Computed values

According to r2SCAN+rVV10, CsTi9Al2Bi3 (P-3m1) has a mass density of 6.34 g/cm³, an E_hull (compound itself excluded from the hull) of 11 meV atom⁻¹, a crystal binding energy relative to isolated atoms of 4.34 eV per atom and a N(EF) of 0.43 per eV per atom.
According to r²SCAN, the (10-11) surface plane of LuScAs2 (P63mc) has a surface formation energy of 1.27 J m-2.
At the r2SCAN+U level, FeAl8Mo7O24 (Pm) (remark: the magnetic order is undecided) shows a largest atom-resolved magnetic moment of 3.94 μB, a saturation magnetization of 0.20 T and an energy change from FM to the most stable non-FM ordering of -61 meV per magnetic atom.
According to HSE06 with spin-orbit coupling where it matters, at 300 K, Ga3AlN4 (P21/m) (carriers: holes) has a valence-band DOS effective mass md* from HSE06 of 1.72 m_e.
According to HSE06, CuSc2Hf2N5 (R-3m) has a calculated Eg (direct) of 1.85 eV and a calculated SOC-corrected band gap of 1.54 eV.
According to r²SCAN, BaCePd2 (Pmmn) has a formation enthalpy of -0.66 eV per atom.
According to r²SCAN, MgZrNb2Al3 (P-6m2) has a formation enthalpy of -0.33 eV per atom.
According to r2SCAN+rVV10, LiMg4InO6 (Cmmm) has a shear modulus of 118 GPa and a Young's modulus E of 285 GPa.
According to GGA-PBEsol, Cs2Na10Pt13Cu10 (C2/m) has a mass density of 9.22 g/cm³, an E_hull (compound itself excluded from the hull) of 44 meV atom⁻¹ and a N(EF) of 0.30 per eV per atom.
At the HSE06 level, Y2Ac3Al3O12 (Ia-3d) shows a calculated bandgap of 4.73 eV.
According to r²SCAN, the (001) surface plane of AgCu4ZnO8 (I-4m2) has a r2SCAN-calculated fluorine adsorption energy ΔE_F of 0.32 eV.
At the r²SCAN level, the (0001) surface plane of ScTi2VO6 (R3) (remark: may be polar) shows a surface formation energy of 1.48 J m-2.